Within r2SCAN, Au<sub>2</sub>RhMg<sub>6</sub> (P-3m1) is found to have a density of states at the Fermi energy including spin-orbit interaction of 0.34 per eV per atom. Within r2SCAN, Sn<sub>6</sub>Hf<sub>5</sub>Sc<sub>5</sub> (Amm2) is found to have a Drude plasma frequency of 1.79 eV, an rms band velocity at the Fermi level of 2.36 ×10⁵ m/s, a product of resistivity and mean free path of 38.1 ×10⁻¹⁶ Ω m², a minimum unscreened plasma frequency of 1.49 eV, a maximum plasma energy ħω_p of 2.22 eV and a ρλ along the most favorable axis of 25.6 ×10⁻¹⁶ Ω m². Within r²SCAN+rVV10, AgAs<sub>2</sub>Se<sub>2</sub>Br<sub>2</sub> (C2/m) is found to have a volume per atom of 24.5 A^3/atom. Within r2SCAN, ordered ScIn<sub>0.5</sub>Al<sub>2.5</sub> (Amm2) is found to have an E<sub>f</sub> of -0.37 eV per atom. SnTiO<sub>4</sub> (Cm) was studied in r2SCAN, where its Ti 3d electron count per atom (filled states) equals 1.9, its band center ε_3d − E<sub>VBM</sub> of occupied Ti states equals -3.42 eV, its Sn 5s electron count per atom (filled states) equals 0.6, its band center ε_5s − E<sub>VBM</sub> of occupied Sn states equals -6.74 eV, its Sn 5p electron count per atom (filled states) equals 0.8 and its band center ε_5p − E<sub>VBM</sub> of occupied Sn states equals -4.23 eV. Within r2SCAN, ZnBaGe (P6<sub>3</sub>/mmc) is found to have a ratio of absorption cross-section to particle volume for a small sphere suspended in water at wavelengths of 400 to 700 nm of 14 μm²/μm³ and a ratio of absorption cross-section to particle volume for a small sphere suspended in water at wavelengths of 700 to 1350 nm of 4.1 μm²/μm³. Within r2SCAN, PtPd<sub>2</sub>Ge<sub>2</sub> (Cmc2<sub>1</sub>) is found to have an average QTAIM charge of Pd of -0.24 e, an average QTAIM charge of Pt of -0.56 e and an average QTAIM charge of Ge of 0.52 e. Within r²SCAN shifted to the HSE06 gap, NaBa2TcN4 (Pmmn) is found to have a n<sub>∞</sub> of 2.34, an electronic contribution to the dielectric constant of 5.50, a refractive index n (λ = 589 nm) of 2.51, a static electronic birefringence of 0.073, a birefringence Δn at 589 nm of 0.127 and a photon energy at which the direct absorption coefficient reaches 1 μm⁻¹ of 2.36 eV.